Q: What does r²SCAN give for CaCu₂Sn [R3̄m, #166]?
A: The average volume per atom is 20.7 Å^3/atom.

Task: estimate the r²SCAN result for RaBaF₄ [R3̄m, #166].
Answer: average volume per atom 20.8 Å^3/atom

Q: What does r²SCAN+rVV10 give for Ni(NH₃)₂Br₂ [C2/m, #12]?
A: The average volume per atom is 11.6 Å^3/atom.

Q: What does GGA-PBE give for KSb(AsO4)2 [P-3m1]?
A: The average volume per atom is 17.6 Å^3/atom.

Q: What does HSE06 give for Cs2ZnSiS4 [Imm2]?
A: The average volume per atom is 31.9 Å^3/atom.

Q: What does GGA-PBE give for HoHfTa₃C₅ [Cm, #8]?
A: The average volume per atom is 12.1 Å^3/atom.

Task: estimate the r²SCAN+rVV10 result for K₂Tl₈Se₅ [P1, #1].
Answer: average volume per atom 31.0 Å^3/atom

Q: What does r²SCAN+rVV10 give for Co₂O₂(SO₄)·3H₂O [I4₁, #80] (non-spin-polarized)?
A: The average volume per atom is 8.1 Å^3/atom.